Compound  Symmetry  Case  Functional  Remark  Electronic density of states near the Fermi level (within about 0.2 eV) [states/eV per atom]
orthorhombic RhCu5Al6(010) surface  Cmmm  6.3 Å film  optB88-vdW  doubtful  0.289
hexagonal Hf4InGaN2(11-20) surface  P-6m2  8.0 Å film  r²SCAN  doubtful  0.486
YScSe2  P-3m1  (11-20) surface, 9.5 Å film  LDA  -  0.876
tetragonal V4Pd5(001) surface  I4/mmm  3.7 Å film  HSE06  -  0.815